Computed values

| formula | symmetry | case | theory | result |
|---|---|---|---|---|
| MnAsS4 | - | Ge substituting for As in a sheet, 1 in 6 | BEEF-vdW | density of states within about 0.4 eV of the Fermi energy 0.242 states/eV per atom; spin polarization P close to the Fermi level -36.30 %; net magnetic moment of the simulation cell (spin only) 13.34 Bohr magnetons; max. atomic spin moment m_s 2.576 Bohr magnetons |
| Sr2Mg2SiGe | P4mm | - | r²SCAN+SOC | density of states within about 0.4 eV of the Fermi energy 0.081 states/eV per atom |
| TaNbSi2P2 | P4mm | neutral Ta vacancy, periodic cell with 24 atoms | DFT-LDA | density of states within about 0.4 eV of the Fermi energy 0.259 states/eV per atom |
| Ta2Zn3Al3 | Pmmm | - | hybrid DFT (HSE06) | density of states within about 0.4 eV of the Fermi energy 0.249 states/eV per atom |
| AuInSb | P3m1 | - | r²SCAN+SOC | density of states within about 0.4 eV of the Fermi energy 0.498 states/eV per atom |
| YMnCrSi2 | I-4m2 | substitutional La impurity at the Y site, sublattice concentration 1/5 | HSE03 | density of states within about 0.4 eV of the Fermi energy 0.295 states/eV per atom; spin polarization P close to the Fermi level 19.45 %; net magnetic moment of the simulation cell (spin only) 1.155 Bohr magnetons; max. atomic spin moment m_s 4.042 Bohr magnetons |
| Pt2NiCu5 | Pbam | neutral Ni vacancy, periodic cell with 32 atoms | r²SCAN+rVV10 | density of states within about 0.4 eV of the Fermi energy 0.667 states/eV per atom |
| Co3Cu4 | R-3m | Ni substituting for Cu (next to 6 Co and 6 Cu), 25% Ni | DFT (r2SCAN) | density of states within about 0.4 eV of the Fermi energy 0.726 states/eV per atom; spin polarization P close to the Fermi level -62.05 %; net magnetic moment of the simulation cell (spin only) 6.131 Bohr magnetons; max. atomic spin moment m_s 1.946 Bohr magnetons |
| Y2Rh2In | C2/m | - | DFT (r2SCAN) | density of states within about 0.4 eV of the Fermi energy 0.604 states/eV per atom |
| Tl2Fe3S4 | Ibam | Zn substituting for Tl, 25% Zn | DFT-LDA | density of states within about 0.4 eV of the Fermi energy 0.751 states/eV per atom; net magnetic moment of the simulation cell (spin only) 0.000 Bohr magnetons; max. atomic spin moment m_s 0.000 Bohr magnetons |
| V3Ag2SbS6 | P-62m | - | MS0 | density of states within about 0.4 eV of the Fermi energy 0.520 states/eV per atom |
| IrCoNiAl3 | Amm2 | neutral Al vacancy (next to 6 Al, 2 Co, 2 Ir and 4 Ni), periodic cell with 24 atoms | DFT (PBEsol) | density of states within about 0.4 eV of the Fermi energy 0.426 states/eV per atom; spin polarization P close to the Fermi level 7.45 %; net magnetic moment of the simulation cell (spin only) 1.38 Bohr magnetons; max. atomic spin moment m_s 0.302 Bohr magnetons |